r2SCAN run on Bi₆PbO₁₂ (1 -1 1) surface in P-1, No. 2 (remark: perhaps lowered by a distortion) finished: surface energy σ = 0.4 J/m2
r2SCAN run on Au₃Mn (2 1 1) surface in Pm-3m, No. 221 finished: surface energy σ = 1.1 J/m2
r2SCAN run on rhombohedral In₂O₃ (0001) surface finished: surface energy σ = 1.4 J/m2
r2SCAN run on Ti₄ScC₄O (1 3 0) surface in I4/m, No. 87 finished: surface energy σ = 1.6 J/m2
r²SCAN+rVV10 run on Mg₃H₄O (0 1 0) surface in Cmcm, No. 63 finished: surface energy σ = 0.6 J/m2
r2SCAN run on RuTa₃ (3 3 1) surface in Fm-3m, No. 225 finished: surface energy σ = 3.0 J/m2
r2SCAN run on AlAgMg (0 0 1) surface in Cmcm, No. 63 finished: surface energy σ = 1.0 J/m2
r2SCAN run on Cu₂NaSiS₂F₃ (1 0 0) surface in P-4, No. 81 finished: surface energy σ = 0.7 J/m2